DFT results

Formula, Space group, System, Functional, Remark, Result
tungsten disulfide, -, "neutral W monovacancy in a sheet, calculated in a cell of 36 atoms", PBE, -, separation of the outermost nuclei along the surface normal 3.155 angstrom; mean outward displacement of first-shell atoms from the defect site 0.064 angstrom; largest displacement magnitude among host-lattice atoms 0.079 angstrom
germanium disulfide, -, "neutral Ge monovacancy in a sheet, calculated in a cell of 36 atoms", PBE, -, separation of the outermost nuclei along the surface normal 3.089 angstrom; mean outward displacement of first-shell atoms from the defect site 0.123 angstrom; largest displacement magnitude among host-lattice atoms 0.448 angstrom
MoSSe, -, "substitutional Cl impurity at the Se site in a sheet, x_Cl = 8.33%", r2SCAN, -, separation of the outermost nuclei along the surface normal 3.335 angstrom; areal strain based on area per atom 0.497 %
WVS4, -, "neutral vanadium monovacancy in a sheet, calculated in a cell of 36 atoms", PBEsol, -, separation of the outermost nuclei along the surface normal 3.064 angstrom; mean outward displacement of first-shell atoms from the defect site 0.020 angstrom; largest displacement magnitude among host-lattice atoms 0.048 angstrom
molybdenum disulfide, -, "neutral Mo-on-S antisite in a sheet, calculated in a cell of 36 atoms", PBE, -, separation of the outermost nuclei along the surface normal 3.536 angstrom; mean outward displacement of first-shell atoms from the defect site 0.034 angstrom; largest displacement magnitude among host-lattice atoms 0.120 angstrom
ordered W0.5Mo0.5SSe, -, "substitutional Cl impurity at the Se site in a sheet, +2.25% in-plane biaxial strain, 12.5% Cl doping", PBEsol, -, separation of the outermost nuclei along the surface normal 3.314 angstrom; average bond length at the dopant site (3 nearest neighbors) 2.494 angstrom; areal strain based on area per atom 0.000 %
PbFI, -, "neutral I vacancy in a sheet, under +1.5% of biaxial strain in its plane, 24-atom cell", PBE, -, separation of the outermost nuclei along the surface normal 6.136 angstrom; mean outward displacement of first-shell atoms from the defect site 0.011 angstrom; largest displacement magnitude among host-lattice atoms 0.158 angstrom
Bi3SbSe6, -, "neutral Se monovacancy (site 1 of 6) in a sheet, calculated in a cell of 20 atoms", PBEsol, -, separation of the outermost nuclei along the surface normal 6.904 angstrom; mean outward displacement of first-shell atoms from the defect site -0.073 angstrom; largest displacement magnitude among host-lattice atoms 0.181 angstrom
bismuth telluride, -, "substitutional Br impurity at the Te site (3-fold site) in a sheet, x_Br = 4.76%", PBEsol, -, separation of the outermost nuclei along the surface normal 7.411 angstrom; average bond length at the dopant site (3 nearest neighbors) 3.072 angstrom; areal strain based on area per atom 1.834 %
titanium disulfide, -, "neutral Ti monovacancy in a sheet, calculated in a cell of 48 atoms", PBEsol, -, separation of the outermost nuclei along the surface normal 2.914 angstrom; mean outward displacement of first-shell atoms from the defect site 0.000 angstrom; largest displacement magnitude among host-lattice atoms 0.086 angstrom
Sr2CuO2I2, -, "substitutional La impurity at the Sr site in a sheet, x_La = 12.5%", PBE, -, separation of the outermost nuclei along the surface normal 6.897 angstrom; average bond length at the dopant site (4 nearest neighbors) 2.446 angstrom; areal strain based on area per atom 0.957 %
MoSeTe, -, "neutral Te vacancy (site 2 of 2) in a sheet, 36-atom cell", r2SCAN, -, separation of the outermost nuclei along the surface normal 3.960 angstrom; mean outward displacement of first-shell atoms from the defect site 0.128 angstrom; largest displacement magnitude among host-lattice atoms 0.181 angstrom
ordered GeSe0.5Te0.5, P21/m, "nanosheet, 2-layer-thick film", rev-vdW-DF2, "doubtful: the cells may differ in a second way, such as a distortion that only some of them made, so their differences needn't come from the stated change", separation of the outermost nuclei along the surface normal 20.50 angstrom; average interlayer spacing 11.77 angstrom
ordered SnS1.5Se0.5, -, "neutral Se monovacancy in a sheet, calculated in a cell of 36 atoms", r2SCAN, -, separation of the outermost nuclei along the surface normal 3.562 angstrom; mean outward displacement of first-shell atoms from the defect site 0.097 angstrom; largest displacement magnitude among host-lattice atoms 0.583 angstrom
Fe2PCl, -, "substitutional Si impurity at the P site in a sheet, x_Si = 11.1%", PBEsol, -, separation of the outermost nuclei along the surface normal 3.223 angstrom; average bond length at the dopant site (4 nearest neighbors) 2.296 angstrom; areal strain based on area per atom 0.166 %
Bi2Sb4Se3Te6, -, "substitutional Sn impurity at the Sb site (site 1 of 2) in a sheet, x_Sn = 12.5%", PBE, -, separation of the outermost nuclei along the surface normal 7.239 angstrom; average bond length at the dopant site (6 nearest neighbors) 3.017 angstrom; areal strain based on area per atom -0.026 %
BiSbTe3, -, "neutral Bi-on-Te antisite (next to 2 Bi and 1 Sb) in a sheet, calculated in a cell of 20 atoms", PBEsol, -, separation of the outermost nuclei along the surface normal 7.615 angstrom; mean outward displacement of first-shell atoms from the defect site -0.087 angstrom; largest displacement magnitude among host-lattice atoms 0.122 angstrom
TaAsBr, -, "substitutional Ge impurity at the As site in a sheet, x_Ge = 25%", PBE, -, separation of the outermost nuclei along the surface normal 4.215 angstrom; average bond length at the dopant site (3 nearest neighbors) 3.100 angstrom; areal strain based on area per atom -8.601 %
gallium(II) sulfide, P63mc, "nanosheet, 3-layer-thick film", PBE+D3(BJ), doubtful, separation of the outermost nuclei along the surface normal 20.01 angstrom
HfTaTe4, -, "Sc substituting for Hf in a sheet, 25% Sc", PBE, -, separation of the outermost nuclei along the surface normal 3.637 angstrom; average bond length at the dopant site (6 nearest neighbors) 2.881 angstrom; areal strain based on area per atom 0.302 %
ordered Ta0.5Nb0.5WS4, -, "neutral W monovacancy in a sheet, calculated in a cell of 36 atoms", PBE, -, separation of the outermost nuclei along the surface normal 3.433 angstrom; mean outward displacement of first-shell atoms from the defect site 0.112 angstrom; largest displacement magnitude among host-lattice atoms 0.249 angstrom
VSn2S6, C2/m, "nanosheet, 2-layer-thick film", PBE+D3(BJ), -, separation of the outermost nuclei along the surface normal 8.891 angstrom; average interlayer spacing 5.636 angstrom
NbSSe, -, "neutral S-on-Se antisite in a sheet, 36-atom cell", PBEsol, -, separation of the outermost nuclei along the surface normal 3.308 angstrom; mean outward displacement of first-shell atoms from the defect site -0.028 angstrom; largest displacement magnitude among host-lattice atoms 0.068 angstrom
FeSe, -, "As substituting for Se in a sheet, 5.56% As", PBE, doubtful, separation of the outermost nuclei along the surface normal 2.824 angstrom; average bond length at the dopant site (4 nearest neighbors) 2.324 angstrom; areal strain based on area per atom -0.254 %